Simulation summary

Boltzmann equation in r2SCAN predicts that FeAs4 (P21/c) has a share of the lattice thermal conductivity that is tunnelling between modes in r2SCAN at 300 K of 2.68 %, a ratio of the best direction's lattice thermal conductivity to the worst's at 300 K by the Boltzmann equation in r2SCAN of 1.16, a lattice thermal conductivity in its worst direction at 300 K by the Boltzmann equation in r2SCAN of 10.70 W/(m K), a mean width of the phonons, as a share of their frequency, in r2SCAN at 300 K of 0.4 % and a mean lattice thermal conductivity at 300 K by the Boltzmann equation in r2SCAN of 11.49 W/(m K).